Computed values

mBEEF predicts that orthorhombic MnCo$_{4}$Al$_{2}$Cd [Pmmm] (remark: doubtful: it includes the strain energy of another functional's geometry) has an enthalpy of formation of -0.23 eV per atom.

PET-OMat-S (machine-learned potential) gives orthorhombic BaCu$_{2}$O$_{3}$ [Cmmm] a volume per atom of 15.5 Å³ per atom.

DFT-r2SCAN gives orthorhombic TiIr$_{2}$ [Cmcm] a volume per atom of 14.6 Å³ per atom.

PET-MAD-S 1.6 (machine-learned potential) gives orthorhombic CdAlBr$_{5}$ [Immm] a volume per atom of 30.2 Å³ per atom.

MACE-MPA-0 (machine-learned potential) predicts that MgHg4S4Te [I-4m2] has a lowest q = 0 optical phonon frequency ν$_{opt}$ (minus sign if imaginary) of 14.81 cm⁻¹.

DFT-PBEsol gives tetragonal Pb$_{2}$Sn$_{2}$SSe$_{3}$ [P4mm] a stiffness matrix element C44 of 16.58 GPa, a ν (Hill average) of 0.265, a longitudinal wave speed c$_{L}$ in a polycrystal of 3.629 km s⁻¹, a shear sound speed (polycrystalline) of 2.051 km s⁻¹ and a Debye temperature from elastic constants of 227.2 K.

r2SCAN+rVV10 gives triclinic Pb$_{5}$GeO$_{8}$ [P-1] (remark: doubtful) a hole effective mass (harmonic mean over directions) of 2.206 m_e.

DFT-HSE06 gives hexagonal Lu$_{3}$O [P6$_{3}$/mcm] (remark: without LO-TO splitting) a highest-frequency Γ mode without LO–TO splitting of 452 cm⁻¹.